First-principles data

At the PBEsol level, rhombohedral BeMg3STe3 (R3m) shows a C13 of 28.71 GPa, a C33 of 75.30 GPa, a C44 of 15.32 GPa, a ν (Hill average) of 0.335, an aggregate compressional wave velocity VP of 4.260 km/s and a transverse elastic wave velocity in the polycrystal of 2.123 km/s.